DFT results

| Formula | Case | Method | Remark | Result |
|---|---|---|---|---|
| (Sc, P) co-doped monoclinic Hf₀.₅Zr₀.₅O₂ (P21/c) with 6.25% Sc and 6.25% P on the cation sites | 0 GPa, Hf₁₄Zr₁₄Sc₂P₂O₆₄ quasirandom supercell, single configuration | HSE | - | direction-averaged clamped-strain static permittivity 18.6; smallest eigenvalue of the static εr tensor at zero strain change 15.9; median principal value of the static relative permittivity tensor, constant strain 18.4; largest principal static εr at constant strain 21.5 |
| cation–anion co-doped tetragonal ZrO₂ (P42/nmc) with Y on 3.12% of cation sites and Cl on 1.56% of anion sites | 0 GPa, Zr₃₁YO₆₃Cl quasirandom supercell, single configuration | r²SCAN+rVV10 | this method missed its lab check; the tetragonal cell is distorted, and is tetragonal only on average; the cell is held, and may deform if free | direction-averaged clamped-strain static permittivity 49.6; smallest eigenvalue of the static εr tensor at zero strain change 19.3; median principal value of the static relative permittivity tensor, constant strain 61.8; largest principal static εr at constant strain 67.7 |
| (Sr, W) co-doped monoclinic Hf₀.₅Zr₀.₅O₂ (P21/c) with 3.12% Sr and 3.12% W on the cation sites | 0 GPa, Hf₁₅Zr₁₅SrWO₆₄ quasirandom supercell, single configuration | DFT-LDA | - | direction-averaged clamped-strain static permittivity 19.2; smallest eigenvalue of the static εr tensor at zero strain change 15.6; median principal value of the static relative permittivity tensor, constant strain 20.1; largest principal static εr at constant strain 22.0 |
| P21/c monoclinic phase of Hf₀.₅Zr₀.₅O₂ with N dopants at 3.12% of anion sites and charge-neutralizing O vacancies at 1.56% of sites | in-plane lattice fixed to the polar phase's (111) plane at 0% biaxial strain, most stable orientation of this phase, one Hf₁₆Zr₁₆O₆₁N₂ special quasirandom structure | DFT-LDA | not checked against measurements; the monoclinic phase is strongly distorted | direction-averaged clamped-strain static permittivity 23.9; static permittivity normal to the film at fixed strain, with its long axis at about 55° to the film's normal, its twofold axis at about 55° to the film's normal and the normal within its acute angle 20.9; tr(ε∞)/3 5.22; smallest eigenvalue of the static εr tensor at zero strain change 17.1; median principal value of the static relative permittivity tensor, constant strain 22.9; largest principal static εr at constant strain 31.8 |
| t-phase (P42/nmc) Hf₀.₅Zr₀.₅O₂ with Ga and Sc dopants on 3.12% and 3.12% of the cation sites and compensating vacancies on 1.56% of the O sublattice | 0 GPa, Hf₁₅Zr₁₅GaScO₆₃ quasirandom supercell, single configuration | r²SCAN+rVV10 | this method missed its lab check; the tetragonal cell is distorted, and is tetragonal only on average | direction-averaged clamped-strain static permittivity 39.6; smallest eigenvalue of the static εr tensor at zero strain change 19.5; median principal value of the static relative permittivity tensor, constant strain 43.4; largest principal static εr at constant strain 55.9 |
| rock-salt BaO with 2 Mg for Ba in 16 formula units | one quasi-random cell, stress-free, space group Cm, pseudocubic axes a ≤ b ≤ c, single domain at 0 K and fixed strain | r²SCAN+rVV10 with PBEsol's Born charges and ε∞ | this method missed its lab check | average static permittivity ⟨εs⟩ 26.6; εs along a 26.7; static κ along the b axis 26.7; static permittivity εc 26.4 |
| polar orthorhombic (Pca21) Hf₀.₇₅Zr₀.₂₅O₂ with Ge on 6.25% of the cation sites | 0 GPa, Hf₂₃Zr₇Ge₂O₆₄ quasirandom supercell, single configuration | HSE | - | direction-averaged clamped-strain static permittivity 23.8; static dielectric tensor component ε11 at fixed strain, with 1 along the long axis a 18.8; static dielectric constant along b at fixed strain 26.7; ε33^S (static, polar axis c) 26.0 |
| tetragonal (P42/nmc) Hf0.5Zr0.5O2 with Gd on 6.25% of the cation sites, Ti on 3.12% of the cation sites and compensating vacancies on 1.56% of the O sites | stress-free, one quasi-random Zr15Hf14Gd2TiO63 cell | HSE | the same calculation in r2SCAN+rVV10 missed its lab check | direction-averaged clamped-strain static permittivity 43.1; smallest eigenvalue of the static εr tensor at zero strain change 22.1; median principal value of the static relative permittivity tensor, constant strain 48.6; largest principal static εr at constant strain 58.7 |
| HfO₂:La (Pca2₁, 6.25% cation-site substitution, 1.56% of O sites vacant for charge balance) | (001) film, εxx = εyy = 0%, single SQS cell (Hf₃₀La₂O₆₃) | GGA-PBEsol | not checked against measurements | direction-averaged clamped-strain static permittivity 23.3; out-of-plane static dielectric constant at fixed strain 24.0; tr(ε∞)/3 5.11; static dielectric tensor component ε11 at fixed strain, with 1 along the long axis a 20.9; static dielectric constant along b at fixed strain 25.0; ε33^S (static, polar axis c) 24.0 |
| (Sr, Nb) co-doped monoclinic Hf₀.₅Zr₀.₅O₂ (P21/c) with 6.25% Sr and 12.5% Nb on the cation sites | 0 GPa, Hf₁₃Zr₁₃Nb₄Sr₂O₆₄ quasirandom supercell, single configuration | HSE | - | direction-averaged clamped-strain static permittivity 20.6; smallest eigenvalue of the static εr tensor at zero strain change 16.4; median principal value of the static relative permittivity tensor, constant strain 22.1; largest principal static εr at constant strain 23.3 |
| erbium- and fluorine-doped TiO₂ anatase (1 Er in place of titanium and 1 F in place of oxygen in 16 formula units) | lowest-energy configuration found, zero stress, Pmm2, a ≤ b along the ideal anatase axes, single domain, 0 K, clamped (constant strain) | DFT-LDA | the same calculation in r2SCAN+rVV10 missed its lab check; a very soft mode makes the permittivity uncertain along one axis; functionals disagree over twofold along one direction; functionals disagree on whether it's polar; the cell is polar, so this may be a frozen ferroelectric's response | average static permittivity ⟨εs⟩ 121; εs along a 49.2; static κ along the b axis 287; static permittivity εc 25.2 |
| RP-type layered perovskite Sr₄Zr₃O₁₀ | film with +2% biaxial strain in the (001) plane, P21/c symmetry, ideal Ruddlesden-Popper frame with a ≤ b, single-domain state at constant strain and 0 K | DFT-LDA | not checked against measurements; the Ruddlesden-Popper cell can't hold tilts that may lower it | average static permittivity ⟨εs⟩ 32.9; out-of-plane static κ 19.1; εs along a 39.8; static κ along the b axis 39.8; static permittivity εc 19.1 |